At the r2SCAN+U level, NiFeF4 (Pnc2) shows a ⟨V_Bader⟩(Ni) of 8.8 Å³, a ⟨V_Bader⟩(Fe) of 9.6 Å³ and a ⟨V_Bader⟩(F) of 12.8 Å³.
At the r2SCAN+rVV10 level, BiInS3 (Pnma) shows a ⟨V_Bader⟩(Bi) of 23.6 Å³, a ⟨V_Bader⟩(In) of 15.1 Å³ and a ⟨V_Bader⟩(S) of 26.9 Å³.
According to r2SCAN+U, NiMn3Am4O12 (P-1) has a ⟨V_Bader⟩(Ni) of 8.2 Å³, a ⟨V_Bader⟩(Mn) of 7.1 Å³, a ⟨V_Bader⟩(Am) of 16.6 Å³ and a ⟨V_Bader⟩(O) of 11.2 Å³.
According to DFT (r2SCAN), NaCu3TiS4 (P-43m) has a ⟨V_Bader⟩(Na) of 9.4 Å³, a ⟨V_Bader⟩(Cu) of 15.1 Å³, a ⟨V_Bader⟩(Ti) of 9.2 Å³ and a ⟨V_Bader⟩(S) of 28.3 Å³.
At the r2SCAN+rVV10 level, C4H12CuN10O2 (P21/c) shows a ⟨V_Bader⟩(Cu) of 9.7 Å³, a ⟨V_Bader⟩(C) of 7.4 Å³, a ⟨V_Bader⟩(O) of 19.1 Å³, a ⟨V_Bader⟩(N) of 12.6 Å³ and a ⟨V_Bader⟩(H) of 3.8 Å³.
According to DFT (r2SCAN), PdAsS (Pmn21) has a ⟨V_Bader⟩(Pd) of 16.7 Å³, a ⟨V_Bader⟩(As) of 18.3 Å³ and a ⟨V_Bader⟩(S) of 20.4 Å³.
At the DFT (r2SCAN) level, RhIrAl2 (P4/mmm) shows a ⟨V_Bader⟩(Rh) of 20.4 Å³, a ⟨V_Bader⟩(Ir) of 23.9 Å³ and a ⟨V_Bader⟩(Al) of 4.5 Å³.
According to DFT (r2SCAN), ordered SrAu2Ga0.5Al1.5 (P-4m2) has a ⟨V_Bader⟩(Sr) of 18.7 Å³, a ⟨V_Bader⟩(Au) of 31.9 Å³, a ⟨V_Bader⟩(Ga) of 17.3 Å³ and a ⟨V_Bader⟩(Al) of 10.1 Å³.